Simulation summary

YScCTe (#186), (11-20) surface, t_film = 9.2 Å
functional: r²SCAN
E_vac − E_VBM: 4.5 eV

ordered In0.5Al0.5P0.5Sb0.5 (#160), neutral indium-on-aluminum antisite defect (next to 3 P and 1 Sb), 32-atom supercell
functional: HSE
calculated occupied-unoccupied gap: 0.186 eV

In3GaAs3Sb (R3m), neutral In-on-Sb antisite, 32-atom cell, from the pure elements
functional: r2SCAN+rVV10
remark: doubtful
defect formation enthalpy ΔHf: 1.4 eV

Cu2ZnSnS4 (#121), manganese at the copper position, 1 of 8 replaced
functional: PBEsol+DMFT
largest long-lived d-shell local moment in the paramagnetic state: 4.746 μ_B
maximum instantaneous local moment of a d shell: 4.774 μ_B

Cr2AlC (#160)
functional: r²SCAN
cell volume per atom: 11 A^3/atom

Ho2CF2 (#164)
functional: v2-sregTM
largest local spin magnetic moment μ_spin: 3.897 μ_B

NbPt3Al2 (#123)
functional: MACE-MPA-0 (machine-learned potential)
E_form: -0.9 eV/atom

Rb2PdO2 (Cmc21), Cs substituting for Rb (4-fold site), 1 in 12
functional: DD-RSH-CAM
calculated largest eigenvalue gap in the neighborhood of the Fermi level: 4.907 eV
calculated occupied-unoccupied gap: 4.907 eV

K2HfH6 (P-62m)
functional: GGA-PBEsol
mean clamped-ion dielectric constant: 3.845
long-wavelength index of refraction (isotropic average): 1.961
birefringence (ne − no): 0.181

SrCoO6At (#149), neutral astatine self-interstitial, 27-atom supercell
functional: r²SCAN
largest displacement of a host atom: 0.523 Å

Ag5Te2Se (#15)
functional: r²SCAN
E_form: 0.0 eV/atom

MgLaY (#107), calcium at the magnesium position, 1 of 9 replaced
functional: r2SCAN-L
D(E) averaged from about 0.4 eV below to about 0.4 eV above EF: 1.256 states/eV per atom